First-principles data

When Ni substituting for Co (site 6 of 7) in Ir3Co7 in P3m1 (4.76% Ni) is calculated with PBEsol, the mean density of states in a window of roughly ±0.4 eV centred on EF is 1.135 states/eV per atom, the spin polarization near the Fermi level is -22.89 % and the max. atomic spin moment ms is 1.663 Bohr magnetons.
When the neutral Sn(Ag) defect (site 1 of 3) in intermetallic Ag3Cu3Sn2 in Pm (simulation box of 32 atoms) is calculated with PBE, the mean density of states in a window of roughly ±0.4 eV centred on EF is 0.251 states/eV per atom.
When the Bi(Si) defect in WSiC2 in P63mc (substituted fraction x = 1/8) is calculated with PBEsol, the mean density of states in a window of roughly ±0.4 eV centred on EF is 0.384 states/eV per atom.
When ordered PtTe1.75S0.25 in P3 is calculated with r²SCAN+D3(BJ), the mean density of states in a window of roughly ±0.4 eV centred on EF is 0.358 states/eV per atom.
When ordered Ta0.5Nb0.5Co3 in Amm2 is calculated with r²SCAN (remark: doubtful: the average over energy may be far from the value at the Fermi level itself, and can even change the other way), the mean density of states in a window of roughly ±0.4 eV centred on EF is 0.938 states/eV per atom.
When Pd4SiGe3 in R3 is calculated with revPBE (remark: doubtful: the average over energy may be far from the value at the Fermi level itself, and can even change the other way), the mean density of states in a window of roughly ±0.4 eV centred on EF is 0.378 states/eV per atom.
We ran optB88-vdW on intermetallic ZnAg3 in P63/mmc and found that its mean density of states in a window of roughly ±0.4 eV centred on EF is 0.275 states/eV per atom.
We ran r²SCAN on Pt5Ga3 in Cmmm and found that its mean density of states in a window of roughly ±0.4 eV centred on EF is 0.292 states/eV per atom.
When Zn substituting for In in InBP2 in P3m1 (1 in 9) is calculated with PBEsol (remark: doubtful: the average over energy may be far from the value at the Fermi level itself, and can even change the other way), the mean density of states in a window of roughly ±0.4 eV centred on EF is 0.148 states/eV per atom.
When hexagonal ReB2 is calculated with MS2, the mean density of states in a window of roughly ±0.4 eV centred on EF is 0.218 states/eV per atom.
We ran r²SCAN on intermetallic TiWAl6 in C2/m and found that its mean density of states in a window of roughly ±0.4 eV centred on EF is 0.239 states/eV per atom.
We ran PBEsol on the C(N) defect in titanium nitride TiN in I4/mmm (doped at 1 in 16, biaxially strained by -0.75% in the (001) plane) and found that its mean density of states in a window of roughly ±0.4 eV centred on EF is 0.395 states/eV per atom.
We ran optB88-vdW on the Hf(Zr) defect in ordered Zr0.5Ti0.5Si2 in F222 (with 16.7% hafnium) and found that its mean density of states in a window of roughly ±0.4 eV centred on EF is 0.360 states/eV per atom.
When In4Se3S in Pm-3m is calculated with PBEsol, the mean density of states in a window of roughly ±0.4 eV centred on EF is 0.455 states/eV per atom, the maximum zone-centre vibrational frequency of the computational cell is 155.2 cm⁻¹ and the energy relative to the composition-weighted average of InSe and InS in their Fm-3m forms is 6.639 meV/atom.
When intermetallic CeZrNi4 in F-43m is calculated with PBEsol, the mean density of states in a window of roughly ±0.4 eV centred on EF is 1.377 states/eV per atom.
When Ni substituting for Fe in Cr3Fe3Ir2 in P-6m2 (1 in 9) is calculated with PBE, the mean density of states in a window of roughly ±0.4 eV centred on EF is 1.034 states/eV per atom.